Simulation summary

Q: What does r2SCAN give for La3In4Ge (I4/mcm, #140) (r2SCAN structure)?
A: The average Fermi velocity is 3.10 ×10⁵ m/s.

Q: What does PBEsol give for LaIr5 (P6/mmm, #191) (r2SCAN structure)?
A: The average Fermi velocity is 4.09 ×10⁵ m/s.

Task: estimate the LAK result for CaGa (Cmcm, #63) (r2SCAN structure, axes a < c < b) (remark: the lattice has imaginary phonons at 295 K in one or more functionals).
Answer: average Fermi velocity 6.77 ×10⁵ m/s

Task: estimate the HSE06 result for Zr3Ga5 (Cmcm, #63) (r2SCAN structure, axes b < a < c).
Answer: average Fermi velocity 5.43 ×10⁵ m/s